DFT results

CoPt(001) contact on WO3(001)
functional: r2SCAN+rVV10 with HSE06 band edges
remark: this method failed a lab check: a barrier's change between two metals on one substrate
Φ_Bn: -0.97 eV
Φ_Bp: 2.64 eV

F-43m GaSb(110) on Cmcm CaPtO3(110)
functional: r2SCAN+rVV10 with HSE06 band edges
valence-band edge of GaSb above that of CaPtO3: 0.99 eV
conduction-band edge of GaSb above that of CaPtO3: -1.51 eV

Nb3Ir/H-terminated diamond(110)
functional: r2SCAN with HSE06 band edges
remark: this method failed its lab check
Φ_Bn: 4.80 eV
Φ_Bp: 0.50 eV

Pmn21 Cu2MgSiSe4(010) on C2/m BiS2(10-1)
functional: r2SCAN+rVV10 with HSE06 band edges
valence-band edge of Cu2MgSiSe4 above that of BiS2: 0.53 eV